{"formula": "ScAu2In", "sg": "Fm-3m", "xc": "r²SCAN+rVV10", "elongation of the equilibrium crystal shape": 1, "equilibrium morphology flatness": 1, "area fraction of the dominant facet family in the Wulff shape [%]": 35, "mean surface energy of the equilibrium morphology [J m-2]": 1.363, "energy of formation of a 5 nm nanocrystal [eV per atom]": -0.491, "equilibrium crystal shape (ECS) sphericity Ψ": 0.97}
{"formula": "Nb2GdO6", "sg": "P-1", "xc": "r²SCAN+rVV10", "elongation of the equilibrium crystal shape": 1.3, "equilibrium morphology flatness": 1.03, "area fraction of the dominant facet family in the Wulff shape [%]": 19, "mean surface energy of the equilibrium morphology [J m-2]": 1.05, "energy of formation of a 5 nm nanocrystal [eV per atom]": -3.036, "equilibrium crystal shape (ECS) sphericity Ψ": 0.903}
{"formula": "AlB2-type MgB2", "xc": "r²SCAN", "elongation of the equilibrium crystal shape": 1, "equilibrium morphology flatness": 1.15, "area fraction of the dominant facet family in the Wulff shape [%]": 46, "mean surface energy of the equilibrium morphology [J m-2]": 1.967, "energy of formation of a 5 nm nanocrystal [eV per atom]": -0.035, "equilibrium crystal shape (ECS) sphericity Ψ": 0.96}
{"formula": "RuMnSr3O7", "sg": "I4mm", "xc": "r²SCAN", "remark": "with most of the surface rearranged", "elongation of the equilibrium crystal shape": 1, "equilibrium morphology flatness": 1.52, "area fraction of the dominant facet family in the Wulff shape [%]": 43, "mean surface energy of the equilibrium morphology [J m-2]": 0.991, "energy of formation of a 5 nm nanocrystal [eV per atom]": -2.357, "equilibrium crystal shape (ECS) sphericity Ψ": 0.87}
{"formula": "Zn2Ba6O", "sg": "P2_1/c", "xc": "r²SCAN+rVV10", "elongation of the equilibrium crystal shape": 1.03, "equilibrium morphology flatness": 1.05, "area fraction of the dominant facet family in the Wulff shape [%]": 15, "mean surface energy of the equilibrium morphology [J m-2]": 0.456, "energy of formation of a 5 nm nanocrystal [eV per atom]": -0.540, "equilibrium crystal shape (ECS) sphericity Ψ": 0.96}
{"formula": "LiSc6Ir5", "sg": "Immm", "xc": "r²SCAN", "remark": "with most of the surface rearranged", "elongation of the equilibrium crystal shape": 1.01, "equilibrium morphology flatness": 1.04, "area fraction of the dominant facet family in the Wulff shape [%]": 26, "mean surface energy of the equilibrium morphology [J m-2]": 1.799, "energy of formation of a 5 nm nanocrystal [eV per atom]": -0.755, "equilibrium crystal shape (ECS) sphericity Ψ": 0.97}
{"formula": "ordered ZnSn0.5Si0.5P2", "sg": "I-4", "xc": "r²SCAN+rVV10", "elongation of the equilibrium crystal shape": 1.07, "equilibrium morphology flatness": 1, "area fraction of the dominant facet family in the Wulff shape [%]": 34, "mean surface energy of the equilibrium morphology [J m-2]": 1.09, "energy of formation of a 5 nm nanocrystal [eV per atom]": -0.149, "equilibrium crystal shape (ECS) sphericity Ψ": 0.96}
{"formula": "Mo5W4", "sg": "I4/mmm", "xc": "r²SCAN", "elongation of the equilibrium crystal shape": 1, "equilibrium morphology flatness": 1, "mean surface energy of the equilibrium morphology [J m-2]": 3.36, "energy of formation of a 5 nm nanocrystal [eV per atom]": 0.417, "equilibrium crystal shape (ECS) sphericity Ψ": 0.96}
{"formula": "Na3CrF6", "sg": "P21/c", "xc": "r²SCAN+rVV10", "elongation of the equilibrium crystal shape": 1.03, "equilibrium morphology flatness": 1.04, "area fraction of the dominant facet family in the Wulff shape [%]": 27, "mean surface energy of the equilibrium morphology [J m-2]": 0.66, "energy of formation of a 5 nm nanocrystal [eV per atom]": -3.064, "equilibrium crystal shape (ECS) sphericity Ψ": 0.93}
{"formula": "HfCa2O4", "sg": "Pbam", "xc": "r²SCAN+rVV10", "elongation of the equilibrium crystal shape": 1.23, "equilibrium morphology flatness": 1.01, "area fraction of the dominant facet family in the Wulff shape [%]": 30, "mean surface energy of the equilibrium morphology [J m-2]": 1.413, "energy of formation of a 5 nm nanocrystal [eV per atom]": -3.435, "equilibrium crystal shape (ECS) sphericity Ψ": 0.92}
{"formula": "Ru2Bi5O12", "sg": "C2/m", "xc": "r²SCAN", "elongation of the equilibrium crystal shape": 1.14, "mean surface energy of the equilibrium morphology [J m-2]": 0.48}
{"formula": "La3BiO6", "sg": "R-3", "xc": "r²SCAN", "elongation of the equilibrium crystal shape": 1, "equilibrium morphology flatness": 1.14, "mean surface energy of the equilibrium morphology [J m-2]": 0.73, "energy of formation of a 5 nm nanocrystal [eV per atom]": -2.948, "equilibrium crystal shape (ECS) sphericity Ψ": 0.94}
{"formula": "HgLa3", "sg": "P6_3/mmc", "xc": "r²SCAN", "elongation of the equilibrium crystal shape": 1.05, "equilibrium morphology flatness": 1, "mean surface energy of the equilibrium morphology [J m-2]": 0.786, "energy of formation of a 5 nm nanocrystal [eV per atom]": -0.066, "equilibrium crystal shape (ECS) sphericity Ψ": 0.97}
{"formula": "Rh2HfSc", "sg": "Fm-3m", "xc": "r²SCAN", "elongation of the equilibrium crystal shape": 1, "equilibrium morphology flatness": 1, "mean surface energy of the equilibrium morphology [J m-2]": 1.55, "energy of formation of a 5 nm nanocrystal [eV per atom]": -0.773}
{"formula": "Zr15N16", "sg": "P-1", "xc": "r²SCAN", "elongation of the equilibrium crystal shape": 1.01, "equilibrium morphology flatness": 1.02, "area fraction of the dominant facet family in the Wulff shape [%]": 33.6, "mean surface energy of the equilibrium morphology [J m-2]": 1.54, "energy of formation of a 5 nm nanocrystal [eV per atom]": -1.736, "equilibrium crystal shape (ECS) sphericity Ψ": 0.81}
{"formula": "GaHf4Si", "sg": "P4/mcc", "xc": "r²SCAN", "elongation of the equilibrium crystal shape": 1, "equilibrium morphology flatness": 1.03, "mean surface energy of the equilibrium morphology [J m-2]": 2.131, "energy of formation of a 5 nm nanocrystal [eV per atom]": -0.312, "equilibrium crystal shape (ECS) sphericity Ψ": 0.96}